DFT results

baddeleyite-type HfO2, complex formed by a Mg-for-Hf substitution and a S-for-O substitution, charge +1, spin 1/2, on the O site with 3 Hf at a mean 2.08 Å, about C1 symmetry, nucleus: Hf with 7 O at 2.02 to 2.25 Å and 1 S at 3.15 Å, 3.15 Å from the atom with the most spin; PBEsol on HSE06 geometries (remark: this charge is never the stable one; the isotropic part lacks core polarization); isotropic hyperfine coupling constant of ¹⁷⁷Hf: 14.6 MHz; ¹⁷⁷Hf dipolar HFC A_dip (A∥ = A_iso + 2A_dip): 1.44 MHz